crystal; symmetry; system; functional; remark; result; lab value
TeO3; R-3c; -; AFQMC on cohesion (against r2SCAN); -; auxiliary-field quantum Monte Carlo correction to the cohesive energy -0.07 eV/atom; -
Mn5BeB2; I4/mcm; (102) surface; r²SCAN; -; E_surf 2.3 J/m2; -
Au3SbSe4; Pm-3m; -; r2SCAN+rVV10; -; "ρ 10.12 g cm⁻³; E_compound − E_competing phases 262 meV atom⁻¹; cohesion energy 3.01 eV/atom; Fermi-level density of states 0.52 per eV per atom"; -
Co3ZrO5; P63mc; -; r2SCAN+U; the magnetic order is undecided; "largest local moment 2.52 μB; magnetic polarization J 0.00 T"; -
ScNiAg3Bi3; P3m1; spin-restricted; r2SCAN+rVV10; -; "ρ 9.59 g cm⁻³; cohesion energy 3.43 eV/atom; Fermi-level density of states 0.388 per eV per atom"; -
Mn2IrO6; P-31m; -; r2SCAN+U; -; total magnetic moment per atom 0.6 μB/atom; -
Bi2Ni2S5; P42/m; -; r2SCAN+rVV10; -; volume 21 Å^3/atom; -
RuOI2; Immm; -; r2SCAN+rVV10; -; "largest local moment 0.68 μB; magnetic polarization J 0.00 T; absolute value of the spin polarization at E_F 0.00 %; energy of the lowest non-ferromagnetic order relative to the ferromagnetic state -52.9 meV per magnetic atom"; -
BaRuF5; P21/c; -; r²SCAN; -; ΔE_f -2.9 eV/atom; -
ordered CuTe0.2S0.8; R3m; -; r2SCAN+rVV10; -; "ρ 5.25 g cm⁻³; E_compound − E_competing phases 29 meV atom⁻¹; cohesion energy 3.77 eV/atom; Fermi-level density of states 0.42 per eV per atom"; -
K4BN2Cl; Pm; spin-restricted; r²SCAN; -; volume 24 Å^3/atom; -
MgTiWO6; P3; -; r²SCAN; -; volume 11 Å^3/atom; -
Mn4Al3Si5; P4mm; -; r²SCAN; -; ΔE_f -0.2 eV/atom; -
NaCoTaO4; P3; -; r2SCAN+U; -; total magnetic moment per atom 0.0 μB/atom; -
MnGeS3; C222; -; r2SCAN+rVV10; -; total magnetic moment per atom 0.0 μB/atom; -
B-tantalum(V) oxide; -; -; r2SCAN+rVV10; -; "average potential for lithium uptake down to 0.05 V 0.81 V; specific capacity Q for Li at potentials ≥ 0.05 V 607 mAh/g; relative volume change upon reaction with lithium down to 0.05 V 88 %"; -
beryllia (BeO); I41md; -; r²SCAN; -; r2SCAN electronic dielectric constant 2.82; BeO (wurtzite, P63mc): electronic permittivity 2.95
α-As2Te3; C2/m; (401) surface; r²SCAN; -; E_surf 0.1 J/m2; -
Ba2Ru; P-3m1; double counting: fixed, bands: r2scan, kelvin: 600; r2SCAN+DMFT at 600 K with a fixed double counting; -; magnetic-ion contribution to the states at the poorer edge of the DMFT gap (0 if there is no gap or a wide band sets it) 0.00 %; -
Mn2SBr2; Cmcm; -; r2SCAN+rVV10; -; volume 26 Å^3/atom; -
HfZr2Se4; Pnnm; compare: mixture; PBEsol against the same mixture relaxed again; -; PBEsol energy relative to the mixture of competing phases 42 meV atom⁻¹; -
Mg7Mn2V3O12; P-1; -; r2SCAN+U; -; "rigidity modulus 113 GPa; elastic modulus 277 GPa"; -
DyFe4Si2; Pnnm; -; r²SCAN; -; E(lowest non-altermagnetic order) − E(lowest altermagnetic order) -23.1 meV per magnetic atom; -
Ru2IrO5; Pm; -; r²SCAN; the magnetic order is undecided; total magnetic moment per atom 0.0 μB/atom; -
silver(I) nitrate (AgNO3); Cmcm; spin-restricted; r2SCAN+U+rVV10; -; ρ 4.69 g cm⁻³; AgNO3 (orthorhombic, Pbca): density 4352 kg/m³ (293 K)
Co3SiC; Cmcm; -; GGA-PBEsol; -; compression modulus 251 GPa; -
Ca2GaSnN3; Pnma; -; r²SCAN; -; ΔE_f -0.7 eV/atom; -
Zr5Co2Pd13; P4/m; -; r²SCAN; -; volume 16 Å^3/atom; -
Sc2MoO5; P21/c; -; r²SCAN; -; "ρ 4.87 g cm⁻³; E_compound − E_competing phases 46 meV atom⁻¹; cohesion energy 6.64 eV/atom; Fermi-level density of states 0.05 per eV per atom"; -
BaGa2MoS6; P21; -; r²SCAN; -; "ρ 3.70 g cm⁻³; E_compound − E_competing phases 57 meV atom⁻¹"; -
platinum carbide (PtC); P1; -; r2SCAN+rVV10; the magnetic order is undecided; total magnetic moment per atom 0.0 μB/atom; -
MoCo; Cmme; -; r²SCAN; -; ΔE_f 0.2 eV/atom; -